{"formula": "InAl3P4", "sg": "P-43m", "case": "Au on Al's site, an ordered alloy", "xc": "DD-RSH-CAM", "distance from the Au atom to its nearest neighbour, P (charge +2) [Å]": 2.42, "displacement of the Au atom from the lattice site (charge +2) [Å]": 0.06, "distance from the Au atom to its nearest neighbour, P (charge +1) [Å]": 2.42, "displacement of the Au atom from the lattice site (charge +1) [Å]": 0.08, "distance from the Au atom to its nearest neighbour, P (charge 0) [Å]": 2.45, "displacement of the Au atom from the lattice site (charge 0) [Å]": 0.04}
{"formula": "cubic Ga3AlP4", "sg": "P-43m, no. 215", "case": "point defect Au_i, atomically ordered alloy", "xc": "DD-RSH-CAM", "distance from the Au atom to its nearest neighbour, P (charge +1) [Å]": 2.39, "distance from the Au atom to its nearest neighbour, P (charge -1) [Å]": 2.29}
{"formula": "zinc-blende aluminum monophosphide", "sg": "F-43m, no. 216", "case": "point defect Au_Al", "xc": "r2SCAN", "distance from the Au atom to its nearest neighbour, P (charge -1) [Å]": 2.42, "displacement of the Au atom from the lattice site (charge -1) [Å]": 0.09, "distance from the Au atom to its nearest neighbour, P (charge -2) [Å]": 2.41, "displacement of the Au atom from the lattice site (charge -2) [Å]": 0.08}